Simulation summary

Crystal, Symmetry, Case, Method, Remark, Result
SrMgAu2Ge2, P-3m1, -, r2SCAN+SOC, -, volume 21.0 Å³ per atom
Zr₂TaRh, "P4/mmm, No. 123", -, r2SCAN+rVV10, -, volume 18.8 Å³ per atom
Nb₃Pd, "Cmmm, No. 65", "(010) slab, slab thickness = 4.4 Å", HSE12s, -, density of states within about 0.2 eV of the Fermi level 0.658 states/eV per atom
K2NaI3, Immm, "neutral K vacancy, 30-atom cell, from the pure elements", TM, doubtful: it includes the strain energy of another functional's geometry, formation energy 4.31 eV
TaWMo₂, "P4/mmm, No. 123", "(110) slab, slab thickness = 4.5 Å", DFT (LDA), doubtful: it includes the strain energy of another functional's geometry, surface energy 3.40 J/m²
wolframite-type iron(II) molybdate, "P2/c, No. 13", "(110) slab, slab thickness = 7.1 Å", hybrid DFT (HSE06), "doubtful: the run may have ended in a false, metastable or unconverged electronic or spin state", largest spin moment on one atom 3.937 μB
MgCoZn₁₂, "C2/m, No. 12", "(100) slab, slab thickness = 10.4 Å", SevenNet-l3i5 (machine-learned potential), -, surface energy 0.74 J/m²
Co₅Pt₄, "I4/mmm, No. 139", -, hybrid DFT (HSE06), "doubtful: the cells may be in different spin or electronic states, so their differences needn't come from the stated change", density of states within about 0.2 eV of the Fermi level 0.244 states/eV per atom; spin polarisation near the Fermi level -22.59 %
ordered Sn₀.₅Ge₀.₅SSe, "P2₁/m, No. 11", "free-standing 2D crystal, 1L nanosheet", HSE06+BSE, -, binding energy of the lowest direct exciton 0.617 eV
ScAgSe2, P212121, -, PET-OMat-S+D3(BJ) (machine-learned potential), -, formation energy -1.10 eV per atom
Sr2TiMnSe6, P-3m1, -, TM, doubtful: it includes the strain energy of another functional's geometry, formation energy -1.28 eV per atom
NiSn₂, "Pnma, No. 62", "(010) slab, slab thickness = 8.0 Å", r2SCAN+rVV10, -, work function 4.53 eV